Rh2S (No. 225)
functional: PBEsol
formation energy per atom: -0.2 eV per atom

Tl4V2O7 (No. 166)
functional: r2SCAN
formation energy per atom: -1.8 eV per atom

KSbCl2F2 (No. 15)
functional: r2SCAN+rVV10
formation energy per atom: -2.1 eV per atom

BaZnSbH (No. 156)
functional: r2SCAN
formation energy per atom: -0.8 eV per atom

(C3H9S)2(B12H12) (No. 148)
functional: r2SCAN+rVV10
formation energy per atom: -0.2 eV per atom

Y2NiSb2 (P-4m2)
functional: r2SCAN+rVV10
formation energy per atom: -1.1 eV per atom

KCrSe3 (No. 63)
functional: r2SCAN+rVV10
formation energy per atom: -0.9 eV per atom

LiMgIn (No. 62)
functional: r2SCAN
formation energy per atom: -0.3 eV per atom